Q: What does r2SCAN on r2SCAN+rVV10 geometries give for a substrate-free ZrO2 film with a thickness of 6 cation layers, cut parallel to the (001) plane of the polar Pca21 crystal (polar axis c, 1×2 cell, with 2 × (OH⁻ added on the positive face and H⁺ added on the negative face), doped with 1 Si for Zr per 53 Å² cell, dopants in the middle layers) (remark: not checked against measurements)?
A: The E_sol (α-cristobalite in, m-ZrO2 out) is 1.203 eV per Si.

Task: estimate the r2SCAN+rVV10 result for a freestanding HfO2 membrane with (001) faces and 6 cation layers, derived from the monoclinic P21/c polymorph (2×1 cell, bare, doped with 1 Si for Hf per 53 Å² cell, dopants in the middle layers) (remark: not checked against measurements).
Answer: E_sol (α-cristobalite in, m-HfO2 out) 1.654 eV per Si and magnitude of the dopant-induced change in the vacuum potential step across the slab 0.13 eV

Task: estimate the one-shot HSE06 on r2SCAN+rVV10 orbitals and geometries result for a freestanding Hf0.5Zr0.5O2 membrane with (-111) faces and 6 cation layers, derived from the monoclinic P21/c polymorph (Hf and Zr in alternate planes, bare, doped with 1 Si for Hf per 44 Å² cell, dopants in the outermost cation layer) (remark: not checked against measurements).
Answer: E_sol (α-cristobalite in, m-HfO2 out) 1.040 eV per Si